## glassy La2Si2O7, one N2 molecule, at one cell's bottleneck, centred 1.74 Å from the nearest atom of the undisturbed glass, closest contact N to O 2.43 Å
PBE0-D3(BJ) on r2SCAN+rVV10 geometries results
remark: not checked against measurements; a learned potential made the glass; bonds of the glass change; what the saddle joins is unconfirmed; a lower path may be missing; the top is approximate, as no saddle converged
barrier to permeation (highest point of the easiest path through the glass, relative to the free gas): 2.54 eV
barrier to diffusion (highest point of the easiest path through the glass, relative to the lowest site): 2.70 eV

## silicon-rich hydrogenated amorphous silicon nitride (SiN:H) with 13% H (modelled as Si52N56H16), one NH3 molecule, at one cell's bottleneck, centred 1.57 Å from the nearest atom of the undisturbed glass, closest contact H to H 1.31 Å
r2SCAN on r2SCAN+rVV10 geometries results
remark: not checked against measurements; the glass is a bond-switching model; bonds of the glass change; for the intact gas, which may also react with the glass; the gas only turns or shifts at the saddle; a lower path may be missing
barrier to permeation (highest point of the easiest path through the glass, relative to the free gas): 3.47 eV
barrier to diffusion (highest point of the easiest path through the glass, relative to the lowest site): 4.14 eV

## glassy GeSe2, one NH3 molecule, at one cell's bottleneck, centred 2.26 Å from the nearest atom of the undisturbed glass, closest contact H to Se 2.66 Å
rev-vdW-DF2 on r2SCAN+rVV10 geometries results
remark: not checked against measurements; a learned potential made the glass; one of the path's saddles is unconfirmed, so the barrier may be too low; a lower path may be missing
barrier to permeation (highest point of the easiest path through the glass, relative to the free gas): 0.31 eV
barrier to diffusion (highest point of the easiest path through the glass, relative to the lowest site): 1.11 eV

## amorphous Ta3N5, one Ar atom, at one cell's bottleneck, in a ring of 5 Ta and 5 N atoms, centred 1.78 Å from the nearest atom of the undisturbed glass, closest contact Ar to N 2.44 Å
rev-vdW-DF2 on r2SCAN+rVV10 geometries results
remark: not checked against measurements; a learned potential made the glass; bonds of the glass change; a lower path may be missing
barrier to permeation (highest point of the easiest path through the glass, relative to the free gas): 5.54 eV

## BSG dielectric containing four boron atoms per 15 silicon atoms (represented by Si30B8O72), one CO2 molecule, at one cell's bottleneck, in a ring of 7 Si, 3 B and 10 O atoms, centred 2.44 Å from the nearest atom of the undisturbed glass, closest contact C to O 2.69 Å
PBE0-D3(BJ) on r2SCAN+rVV10 geometries results
remark: not checked against measurements; the glass is a bond-switching model
barrier to permeation (highest point of the easiest path through the glass, relative to the free gas): 0.27 eV
barrier to diffusion (highest point of the easiest path through the glass, relative to the lowest site): 0.68 eV

## densified amorphous SiO2, one HF molecule, at one cell's bottleneck, in a ring of 9 Si and 9 O atoms, centred 1.9 Å from the nearest atom of the undisturbed glass, closest contact H to O 1.55 Å
rev-vdW-DF2 on r2SCAN+rVV10 geometries results
remark: not checked against measurements; the glass is a bond-switching model; a lower path may be missing
barrier to permeation (highest point of the easiest path through the glass, relative to the free gas): 0.74 eV
barrier to diffusion (highest point of the easiest path through the glass, relative to the lowest site): 1.05 eV

## glassy Na2Si2O5, one triplet O2 molecule
r2SCAN on r2SCAN+rVV10 geometries results
remark: not checked against measurements; a learned potential made the glass; the search can miss sites where the gas takes an electron or reacts; in some cells a lower path may be missing, or one of the path's saddles is unconfirmed, so the barrier may be too low
barrier to permeation (highest point of the easiest path through the glass, relative to the free gas, median over 5 cells): 1.47 eV
barrier to diffusion (highest point of the easiest path through the glass, relative to the lowest site, median over 5 cells): 1.29 eV

## a-SiO2 (1 OH per 6 Si, Si36O75H6 supercell), one NO molecule
r2SCAN+rVV10 results
remark: not checked against measurements; the glass is a bond-switching model; the search can miss sites where the gas takes an electron or reacts; in some cells the top is approximate, as no saddle converged, or what the saddle joins is unconfirmed
barrier to permeation (highest point of the easiest path through the glass, relative to the free gas, median over 5 cells): 0.47 eV
barrier to permeation with zero-point energy (highest point of the easiest path through the glass, relative to the free gas, median over 5 cells): 0.51 eV
barrier to diffusion (highest point of the easiest path through the glass, relative to the lowest site, median over 5 cells): 0.83 eV
barrier to diffusion with zero-point energy (highest point of the easiest path through the glass, relative to the lowest site, median over 5 cells): 0.84 eV

## glassy GeSe, one N2 molecule, at one cell's bottleneck, in a ring of 11 Ge and 5 Se atoms, centred 1.8 Å from the nearest atom of the undisturbed glass, closest contact N to Se 2.88 Å
PBE0-D3(BJ) on r2SCAN+rVV10 geometries results
remark: not checked against measurements; a learned potential made the glass; the top is approximate, as no saddle converged
barrier to permeation (highest point of the easiest path through the glass, relative to the free gas): 1.31 eV
barrier to diffusion (highest point of the easiest path through the glass, relative to the lowest site): 1.08 eV

## glassy MgSiO3, one Kr atom, at one cell's bottleneck, in a ring of 2 Mg, 3 Si and 5 O atoms, centred 1.69 Å from the nearest atom of the undisturbed glass, closest contact Kr to O 2.57 Å
r2SCAN on r2SCAN+rVV10 geometries results
remark: not checked against measurements; a learned potential made the glass; bonds of the glass change; counted from a lower form of the glass
barrier to permeation (highest point of the easiest path through the glass, relative to the free gas): 4.47 eV
barrier to diffusion (highest point of the easiest path through the glass, relative to the lowest site): 4.12 eV

## glassy Al3O3N, one Kr atom, at one cell's bottleneck, centred 1.16 Å from the nearest atom of the undisturbed glass, closest contact Kr to Al 2.45 Å
r2SCAN+rVV10 results
remark: not checked against measurements; a learned potential made the glass; bonds of the glass change; the gas only turns or shifts at the saddle; a lower path may be missing
barrier to permeation (highest point of the easiest path through the glass, relative to the free gas): 6.50 eV
barrier to diffusion (highest point of the easiest path through the glass, relative to the lowest site): 4.50 eV
zero-point correction to the barrier to permeation: 0.02 eV

## glassy LaAlO3, one H2 molecule, at one cell's bottleneck, centred 1.73 Å from the nearest atom of the undisturbed glass, closest contact H to O 1.53 Å
r2SCAN on r2SCAN+rVV10 geometries results
remark: not checked against measurements; a learned potential made the glass; bonds of the glass change; for the intact gas, which may also react with the glass; the gas reacts beyond the saddle
barrier to permeation (highest point of the easiest path through the glass, relative to the free gas): 1.43 eV
barrier to diffusion (highest point of the easiest path through the glass, relative to the lowest site): 1.21 eV

## amorphous CaMgSi2O6, one He atom
r2SCAN on r2SCAN+rVV10 geometries results
remark: not checked against measurements; a learned potential made the glass; in some cells what the saddle joins is unconfirmed, or the barrier is only a lower bound for its path
barrier to permeation (highest point of the easiest path through the glass, relative to the free gas, median over 5 cells): 0.92 eV
barrier to diffusion (highest point of the easiest path through the glass, relative to the lowest site, median over 5 cells): 0.81 eV

## glassy GeO2, one Ar atom, at one cell's bottleneck, in a ring of 7 Ge and 7 O atoms, centred 2.11 Å from the nearest atom of the undisturbed glass, closest contact Ar to O 2.73 Å
r2SCAN on r2SCAN+rVV10 geometries results
remark: not checked against measurements; a learned potential made the glass
barrier to permeation (highest point of the easiest path through the glass, relative to the free gas): 0.98 eV
barrier to diffusion (highest point of the easiest path through the glass, relative to the lowest site): 1.00 eV

## glassy InGaZnO4, one N2 molecule, at one cell's bottleneck, centred 1.98 Å from the nearest atom of the undisturbed glass, closest contact N to O 1.60 Å
r2SCAN on r2SCAN+rVV10 geometries results
remark: not checked against measurements; a learned potential made the glass; bonds of the glass change; the gas reacts beyond the saddle; the gas is partly an ion, which semilocal DFT favours; a lower path may be missing
barrier to permeation (highest point of the easiest path through the glass, relative to the free gas): 4.02 eV
barrier to diffusion (highest point of the easiest path through the glass, relative to the lowest site): 2.54 eV

## glassy ZrSiO4, one N2 molecule, at one cell's bottleneck, centred 1.91 Å from the nearest atom of the undisturbed glass, closest contact N to O 2.21 Å
rev-vdW-DF2 on r2SCAN+rVV10 geometries results
remark: not checked against measurements; a learned potential made the glass; bonds of the glass change; what the saddle joins is unconfirmed; the barrier is only a lower bound for its path
barrier to permeation (highest point of the easiest path through the glass, relative to the free gas): 2.32 eV
barrier to diffusion (highest point of the easiest path through the glass, relative to the lowest site): 2.01 eV